DFT results

Crystal, Space group, System, Theory, Work function φ [eV]
TlMoO3, Pm-3m, (110) surface, r²SCAN+rVV10, 4.9